DFT results

Crystal & System & Functional & Remark & Result \\
\hline
HfO$_{2}$ (amorphous, bare surface) & bis(ethylbenzene)molybdenum adsorbed, in-plane cell area 1.19 nm² & transition-state theory on ωB97M-V//r2SCAN+rVV10 & not checked against measurements; crowded by its periodic images; one patch of a glass that a learned potential made & Arrhenius parameter E$_{a}$ of molecular desorption at 250 °C 1.61 eV; log10 of the first-order rate constant for molecular desorption in s⁻¹ at 150 °C -0.4; log10 of the first-order rate constant for molecular desorption in s⁻¹ at 250 °C 3.3; log10 of the first-order rate constant for molecular desorption in s⁻¹ at 350 °C 5.8; log10 of the first-order rate constant for molecular desorption in s⁻¹ at 450 °C 7.6 \\
clean TiN (100) facet & reaction [C8H17O3P]H* + MoO2Cl2 → [C8H17O3P]MoOCl2(OH)* at a full inhibitor layer of octylphosphonic acid (bound by OctPO3H2 → PC8H18O3* + ½ H2; 5.0 per nm²), less one molecule per cell,, in-plane cell area 1.78 nm² & optB88-vdW//r2SCAN+rVV10 & not checked against measurements; its electronic state is in doubt & reaction energy from the separated reactants to the adsorbed products -1.50 eV \\